Computed values

According to DD-r2SCAN, an oxygen divacancy (VO–VO) in quartz (SiO2) (P3_221) (total spin moment of 0 μB in the 0 charge state and 1 μB in the -1 charge state, with a metastable structure in the 0 charge state) has a (0/−) acceptor level above the valence band of 8.65 eV and a (0/−) acceptor level below the conduction band of 1.93 eV.